Q: What does HSE06 hybrid DFT give for a defect pair of yttrium at the zirconium position and yttrium at the hafnium position in ordered Hf<sub>0.5</sub>Zr<sub>0.5</sub>O<sub>2</sub> in Pc, #7 (polar orthorhombic phase, Hf and Zr in alternate (001) planes, charge -1, spin 1/2, about C1 symmetry, nucleus: O with 1 Hf at 2.06 Å, 1 Zr at 2.11 Å and 2 Y at 2.20 to 2.98 Å, 2.66 Å from the atom with the most spin) (remark: this charge is never the stable one)?
A: The Fermi contact hyperfine coupling a<sub>iso</sub> of ¹⁷O is -9.65 MHz, the ¹⁷O dipolar hyperfine coupling T (A∥ = a<sub>iso</sub> + 2T) is -9.51 MHz, the eQV_zz/h at the ¹⁷O nucleus is 1.40 MHz, the EFG asymmetry (V<sub>xx</sub> − V<sub>yy</sub>)/V<sub>zz</sub> is 0.62, the atomic spin population (Voronoi partitioning) is 0.054 electrons and the s contribution to the site's PAW-sphere spin magnetisation is 0.002 electrons.

Task: estimate the PBEsol on HSE06 geometries result for a defect pair of nitrogen at the oxygen position and aluminum at the hafnium position in orthorhombic HfO<sub>2</sub> (hafnium oxide) in Pca2<sub>1</sub>, #29 (charge +3, spin 1/2, on the O site with 3 Hf at a mean 2.10 Å, about C1 symmetry, nucleus: O with 1 N at 1.35 Å and 2 Hf at 2.21 to 2.29 Å, 1.35 Å from the atom with the most spin) (remark: the electron may be partly the host's own).
Answer: Fermi contact hyperfine coupling a<sub>iso</sub> of ¹⁷O -6.41 MHz, ¹⁷O dipolar hyperfine coupling T (A∥ = a<sub>iso</sub> + 2T) -22.1 MHz, eQV_zz/h at the ¹⁷O nucleus -12.1 MHz and atomic spin population (Voronoi partitioning) 0.130 electrons

Task: estimate the r2SCAN on HSE06 geometries result for a defect pair of silicon at the aluminum position and magnesium at the aluminum position in theta-alumina (charge +1, spin 1/2, on the Al site with 4 O at a mean 1.77 Å and the Al site with 6 O at a mean 1.93 Å, about C1 symmetry, nucleus: O with 3 Al at 1.77 to 1.88 Å, 2.6 Å from the atom with the most spin) (remark: HSE06, which gave the structure, may spread the hole too far; in a test radical the isotropic part was over 25% off the all-electron value).
Answer: Fermi contact hyperfine coupling a<sub>iso</sub> of ¹⁷O -15.4 MHz and ¹⁷O dipolar hyperfine coupling T (A∥ = a<sub>iso</sub> + 2T) -13.8 MHz

Q: What does r2SCAN on HSE06 geometries give for a defect pair of strontium at the zirconium position and germanium at the zirconium position in monoclinic zirconia (charge -1, spin 1/2, about C1 symmetry, nucleus: O with 3 Zr at 2.06 to 2.14 Å, 2.71 Å from the atom with the most spin) (remark: this charge is never the stable one; in a test radical the isotropic part was over 25% off the all-electron value)?
A: The Fermi contact hyperfine coupling a<sub>iso</sub> of ¹⁷O is -5.55 MHz and the ¹⁷O dipolar hyperfine coupling T (A∥ = a<sub>iso</sub> + 2T) is -3.84 MHz.